Calculated properties

PBE run on Sc₂PtGa (No. 225) finished: lowest optical phonon at the zone centre (negative if imaginary) = 41.62 cm⁻¹
PET-OMat-S (machine-learned potential) run on In3B5N8 (C2) finished: lowest optical phonon at the zone centre (negative if imaginary) = -50.17 cm⁻¹
PET-OMat-S (machine-learned potential) run on La₂O₂Se (No. 164), (0001)-plane biaxial strain: -2% finished: lowest optical phonon at the zone centre (negative if imaginary) = 99.11 cm⁻¹
PBE run on MoS₂, ultrathin sheet, ε_biax = +3.6% in plane finished: lowest optical phonon at the zone centre (negative if imaginary) = 264.1 cm⁻¹
PBE run on rhombohedral Sb (No. 166), uniaxial strain ∥ [0001]: +0.75% finished: lowest optical phonon at the zone centre (negative if imaginary) = 106.7 cm⁻¹
PET-MAD-S 1.6 (machine-learned potential) run on Li₄AgF₅ (No. 166) finished: lowest optical phonon at the zone centre (negative if imaginary) = 56.79 cm⁻¹
RPBE run on α-GeTe finished: lowest optical phonon at the zone centre (negative if imaginary) = 102.7 cm⁻¹
GFN1-xTB (tight binding) run on rock salt TiN (No. 225), (110)-plane biaxial strain: +1% finished: lowest optical phonon at the zone centre (negative if imaginary) = 260.9 cm⁻¹
PET-MAD-S 1.6 (machine-learned potential) run on Sn₃P₄ (No. 176) finished: lowest optical phonon at the zone centre (negative if imaginary) = -90.95 cm⁻¹
MACE-MPA-0 (machine-learned potential) run on YGaN₂ (No. 8) finished: lowest optical phonon at the zone centre (negative if imaginary) = 59.67 cm⁻¹
r2SCAN run on LiPdAl₂ (No. 225) finished: lowest optical phonon at the zone centre (negative if imaginary) = 200.0 cm⁻¹
PET-OMat-S (machine-learned potential) run on KLaO2 (R-3m) finished: lowest optical phonon at the zone centre (negative if imaginary) = 82.61 cm⁻¹
PBEsol run on delafossite AgAlO2 (R-3m), -1.2% uniaxial strain along [0001] finished: lowest optical phonon at the zone centre (negative if imaginary) = 99.10 cm⁻¹
r2SCAN run on hexagonal close-packed La, (0001)-plane biaxial strain: -0.8% finished: lowest optical phonon at the zone centre (negative if imaginary) = 32.14 cm⁻¹
PBE run on Zr₃N₄ (No. 227) finished: lowest optical phonon at the zone centre (negative if imaginary) = 71.84 cm⁻¹, birefringence (extraordinary less ordinary index) = 0.000
EAM (force field) run on TiPtAl2 (Pmc21) finished: lowest optical phonon at the zone centre (negative if imaginary) = 65.35 cm⁻¹
PET-MAD-S 1.6 (machine-learned potential) run on AgCu2Pb (F-43m) finished: lowest optical phonon at the zone centre (negative if imaginary) = 70.66 cm⁻¹
MACE-MPA-0 (machine-learned potential) run on RuAl₂ (No. 139), biaxially strained by +1% in the (001) plane, cell otherwise fixed finished: lowest optical phonon at the zone centre (negative if imaginary) = 218.3 cm⁻¹
MACE-MPA-0 (machine-learned potential) run on AuB₃O₆ (No. 5) finished: lowest optical phonon at the zone centre (negative if imaginary) = 104.4 cm⁻¹
PET-OMat-S (machine-learned potential) run on MgCoF₄ (No. 65) finished: lowest optical phonon at the zone centre (negative if imaginary) = 38.96 cm⁻¹
LDA run on PbTiO2Se (P4/mmm) finished: lowest optical phonon at the zone centre (negative if imaginary) = -300.7 cm⁻¹
SevenNet-0 (machine-learned potential) run on Ge2Sb2S2Te3 (Cm) finished: lowest optical phonon at the zone centre (negative if imaginary) = -161.8 cm⁻¹
PET-OMat-S (machine-learned potential) run on YAlPAs (No. 25) finished: lowest optical phonon at the zone centre (negative if imaginary) = 74.31 cm⁻¹
PET-OMAD-S (machine-learned potential) run on delafossite CuInO2 (R-3m), +2.25% biaxial strain in the (11-20) plane finished: lowest optical phonon at the zone centre (negative if imaginary) = 122.2 cm⁻¹
MACE-MPA-0 (machine-learned potential) run on Sc3TaO7 (C2221) finished: lowest optical phonon at the zone centre (negative if imaginary) = -86.99 cm⁻¹
PET-OMAD-S (machine-learned potential) run on WSiAs (P4/nmm) finished: lowest optical phonon at the zone centre (negative if imaginary) = 106.0 cm⁻¹
PET-OMat-S (machine-learned potential) run on ordered Hf₀.₇₅Zr₀.₂₅N (No. 65) finished: lowest optical phonon at the zone centre (negative if imaginary) = 110.5 cm⁻¹
PBEsol run on SrSnO₃ (No. 74) finished: lowest optical phonon at the zone centre (negative if imaginary) = 77.74 cm⁻¹, mean electronic relative permittivity = 4.429, long-wavelength refractive index (mean over directions) = 2.105
ADP (force field) run on α-Zr (No. 194), biaxially strained by -3.6% in the (0001) plane, cell otherwise fixed finished: lowest optical phonon at the zone centre (negative if imaginary) = 83.07 cm⁻¹
PBEsol run on L10 NiFe (No. 123), (001)-plane biaxial strain: -2% finished: lowest optical phonon at the zone centre (negative if imaginary) = 210.5 cm⁻¹
PBE run on Sc₂Se₂Te, ultrathin sheet finished: lowest optical phonon at the zone centre (negative if imaginary) = 51.80 cm⁻¹
PW91 run on Li3PbGaTe4 (P-43m) finished: lowest optical phonon at the zone centre (negative if imaginary) = 25.67 cm⁻¹